{"formula": "gas-phase reaction NbPhF4 → NbF4 + Ph", "xc": "a collision-limit estimate on ωB97M(2)//PBE0-D3(BJ)", "remark": "not checked against measurements", "common logarithm of an upper bound on the high-pressure-limit rate constant in s⁻¹ at 200 °C": -11.5, "common logarithm of an upper bound on the high-pressure-limit rate constant in s⁻¹ at 300 °C": -6.1, "common logarithm of an upper bound on the high-pressure-limit rate constant in s⁻¹ at 400 °C": -2.3}
{"formula": "gas-phase reaction Fe(EtCp)2 → Fe(EtCp) + EtCp", "xc": "a collision-limit estimate on ωB97M(2)//PBE0-D3(BJ)", "remark": "not checked against measurements; far from the other functionals; a ground state's spin is unsure", "common logarithm of an upper bound on the high-pressure-limit rate constant in s⁻¹ at 200 °C": -46.2, "common logarithm of an upper bound on the high-pressure-limit rate constant in s⁻¹ at 300 °C": -34.2, "common logarithm of an upper bound on the high-pressure-limit rate constant in s⁻¹ at 400 °C": -25.8}